{"compound": "rhombohedral PbZnSeTe", "space_group": "R3m", "method": "PBEsol", "mean electron mass [electron masses]": 0.40}
{"compound": "orthorhombic Zn₂CdS₃", "space_group": "Cmc2₁", "method": "r2SCAN", "mean electron mass [electron masses]": 0.19}
{"compound": "rhombohedral YZnGaO₄", "space_group": "R3m", "system": "+0.8% biaxial strain parallel to (101̄0)", "method": "BLYP", "mean electron mass [electron masses]": 0.36}
{"compound": "orthorhombic AgCu₃O₂", "space_group": "Cmce", "system": "+1% biaxial strain parallel to (001)", "method": "PBE", "mean electron mass [electron masses]": 1.59}